a free-standing (100) film of 2 cation layers cut from monoclinic (P21/c) ZrO2, bare | r2SCAN+rVV10 (remark: not checked against measurements) | mean cation–O bond length for 2-coordinate O at the surface 1.96 angstrom | average q_Bader of surface O bound to 2 cations -1.20 e | mean cation–O bond length for 4-coordinate O at the surface 2.22 angstrom | average q_Bader of surface O bound to 4 cations -1.37 e
slab model of the antipolar orthorhombic Pbca Hf0.5Zr0.5O2 (100) surface (free-standing, 6 cation layers), Miller indices referred to a 10.0 × 5.2 × 5.1 Å cell, alternating Hf and Zr planes, under -1.5% biaxial strain, clean surfaces | r2SCAN+rVV10 (remark: not checked against measurements) | avg. O bond length (O CN = 2, lower-E_vac side) 1.99 angstrom | ⟨q_Bader⟩ of O bound to 2 cations at the lower-E_vac surface -1.24 e | avg. O bond length (O CN = 4, lower-E_vac side) 2.20 angstrom | ⟨q_Bader⟩ of O bound to 4 cations at the lower-E_vac surface -1.36 e
freestanding (110)-oriented HfO2 thin film 5 cation layers thick, cut from the ferroelectric orthorhombic Pca2_1 phase, bare slab, polar direction along c | r2SCAN+rVV10 (remark: not checked against measurements) | mean d(M–O_2c) on the higher-E_vac face 2.00 angstrom | Bader charge averaged over O atoms bound to 2 cations on the face of higher vacuum level -1.27 e | mean d(M–O_3c) on the higher-E_vac face 2.16 angstrom | Bader charge averaged over O atoms bound to 3 cations on the face of higher vacuum level -1.32 e
brookite TiO2(100) (Pbca, free-standing slab, 6 cation layers), 1 adsorbed H2O per face per 28 Å² surface unit cell, indices based on a 9.2 × 5.4 × 5.1 Å unit cell | r2SCAN+rVV10 (remark: not checked against measurements) | mean cation–O bond length for 2-coordinate O at the surface 1.86 angstrom | average q_Bader of surface O bound to 2 cations -1.12 e | mean cation–O bond length for 3-coordinate O at the surface 1.95 angstrom | average q_Bader of surface O bound to 3 cations -1.17 e | mean cation–H2O bond distance for 1-fold coordinated H2O at the surface 2.12 angstrom | mean Bader charge qB of surface H2O ligands bound to 1 metal centre 0.04 e
a free-standing (001) film of 4 cation layers cut from β (C2/m) Ga2O3, indexed on a 12.2 × 3.0 × 5.8 Å cell, bare | r2SCAN+rVV10 (remark: not checked against measurements; it may have no barrier to the lower form; only metastable) | avg. O bond length (O CN = 2, lower-E_vac side) 1.81 angstrom | ⟨q_Bader⟩ of O bound to 2 cations at the lower-E_vac surface -1.22 e | avg. O bond length (O CN = 3, lower-E_vac side) 1.95 angstrom | ⟨q_Bader⟩ of O bound to 3 cations at the lower-E_vac surface -1.22 e
free-standing GeO2(100) (α-PbO2-type parent phase, Pbcn, No. 60, thickness of 6 cation layers), indices defined for lattice constants 4.3, 5.3, 4.8 Å, nothing adsorbed | r2SCAN+rVV10 (remark: not checked against measurements) | mean cation–O bond length for 2-coordinate O at the surface 1.79 angstrom | average q_Bader of surface O bound to 2 cations -1.16 e | mean cation–O bond length for 3-coordinate O at the surface 1.89 angstrom | average q_Bader of surface O bound to 3 cations -1.29 e